DFT results

| crystal | space group | case | functional | remark | result |
|---|---|---|---|---|---|
| amorphous In-Ga-Zn-O (In:Ga:Zn = 10:1:1) | - | In atom (bonded to 5 O; 2.88 Å from the defect) at interstitial H (charge +1; as a hydroxyl; nearest metals In at 2.5 Å, In at 2.6 Å, In at 2.7 Å, In at 2.9 Å and In at 3.1 Å) | r2SCAN | not checked against measurements; a learned potential made the glass; includes a lasting rearrangement of the glass; without the cell's charged background, about 0.2 eV higher per unit of positive charge; with the core hole its sign may differ | In 1s BE shift (initial state only) vs. mean In BE of the defect-free film 0.19 eV; initial-state contribution to the In 1s binding energy shift, referenced to the same atom with no defect present 0.00 eV |
| host-network oxygen near the interface of a-InGaZnO4 covered by a-HfO2 | - | 0.9 Å into the amorphous InGaZnO4 from interface 2, total charge +1, reaction: O-H → H on another O, sought towards the channel's middle | HISS | one path at one site in one model; not checked against measurements | forward activation energy 1.06 eV; barrier height for the reverse reaction 0.90 eV; reaction energy 0.16 eV |
| HfO2/SiO2 on Si0.75Ge0.25(001) strained to Si | - | Si atom (bonded to 2 O at 1.62 to 1.65 Å and 2 Si at 2.39 to 2.40 Å; 0.3 Å into the Si0.75Ge0.25 from the Si0.75Ge0.25/SiO2 interface at the channel's lower face) in a stack | HSE06 | one small model of the interface; the alloy is an ordered stand-in | Si IAO charge (ground state) 1.08 e |
| ion-pair production in the gas phase (e + MoOF2 → MoF2⁺ + O⁻ + e) | - | - | r2SCAN-D4//ωB97X-D3(BJ) | not checked against measurements | 0 K thermochemical limit for the reaction 14.28 eV |
| surface reaction N2H4(ads) + Cl(ads) → NH2NH(ads) + HCl(ads) on Mo/N-terminated β-Mo2N(001) | - | - | rev-vdW-DF2 | not checked against measurements | ΔE_r (each adsorbed species calculated separately) 1.34 eV |
| amorphous In-Ga-Zn oxide (In:Ga:Zn = 1:3:6) | - | In atom (neighbours O at 2.07, 2.16, 2.29 and 2.63 Å; nearest metal Zn at 3.20 Å; 2.04 Å from the defect) with the most spin in its sphere at an O vacancy (charge +1; the missing O was bonded to 1 In and 2 Zn; nearest metals In at 2.0 Å, Zn at 2.5 Å, Zn at 2.9 Å, Zn at 2.9 Å and Zn at 3.0 Å) | r2SCAN | not checked against measurements; a learned potential made the glass; it may ionize in a larger cell; this method's Ga and In couplings were 30 to 70% too small in two measured radicals; the isotropic part lacks core polarization; this form is never the stable one in HSE06 | isotropic hyperfine interaction with the indium-115 nucleus 5720 MHz; ¹¹⁵In hyperfine coupling tensor principal component (smallest in magnitude) 5644 MHz; second-strongest principal hyperfine coupling to the indium-115 nucleus 5648 MHz; principal hyperfine parameter A_ii of ¹¹⁵In (largest in magnitude) 5866 MHz |
| orthorhombic Hf3Ni2Si3 | Cmcm | r2SCAN structure, axes a < b < c | HSE06 | - | specific Sharvin conductance, (111) plane 0.342 ×10¹⁵ S/m² |
| an isolated pair of neutral V atoms | - | lowest electronic state found, relative to the separate atoms | scalar-relativistic CCSD(T) | not checked against measurements | energy relative to the separated atoms at R = 1.2 Å 14.49 eV; energy relative to the separated atoms at R = 1.3 Å 6.482 eV; energy relative to the separated atoms at R = 1.4 Å 1.680 eV; energy relative to the separated atoms at R = 1.5 Å -0.592 eV; energy relative to the separated atoms at R = 1.6 Å -1.636 eV |
| Bi atom occupying the N lattice site of a freestanding h-BN single layer | - | - | HSE06 | depends on the cell's size; not checked against measurements | formation energy when neutral (from solid Bi and N2 gas) 7.00 eV |
| t-HfO2 (101) slab in vacuum (P42/nmc, 5 cation layers) | - | indexed on a 3.6 × 3.6 × 5.2 Å cell, at +3% biaxial strain, bare, held to its symmetry | one-shot HSE06 on r2SCAN+rVV10 orbitals and geometries | not checked against measurements; keeps its phase only while its symmetry is held; the k-mesh can miss a band edge | EA (bulk band edge, mean of both faces) 1.79 eV |
| hexagonal Y2Ni12As7 | P-6 | r2SCAN structure | LAK + Boltzmann transport with a constant relaxation time | the same calculation in r2SCAN missed its lab check on Hall coefficients for a constant mean free path; so anisotropic that a polycrystal's value can lie far from the mean | weak-field ordinary Hall coefficient at 295 K with the magnetic field along the a axis 3.64 ×10⁻¹⁰ m³/C; low-field ordinary R_H (295 K, H ∥ c) 6.10 ×10⁻¹⁰ m³/C; orientationally averaged weak-field ordinary Hall coefficient at 295 K 4.46 ×10⁻¹⁰ m³/C |
| one titanium atom per cell adsorbed on CsCl-type IrAl(110) | - | 101 Å² surface cell | LAK + Boltzmann transport | the same calculation in r2SCAN missed its lab check on pure metals; a wider cell would probably scatter more | drift-momentum loss fraction 1 − p on electron scattering (specular = 0) 0.330; surface-scattering contribution to the resistivity–thickness product per surface, thick-film limit, averaged over current directions 16.10 μΩ cm nm; (ρ_film − ρ_0)·t/2 for a thick film with two identical surfaces, j ∥ [001] 5.71 μΩ cm nm; (ρ_film − ρ_0)·t/2 for a thick film with two identical surfaces, j ∥ [1-10] 26.81 μΩ cm nm; σ_diff per defect 4.6 Å²; ρt (defective) − ρt (clean), scaled to an areal defect density of 1 nm⁻² 2.22 μΩ cm nm |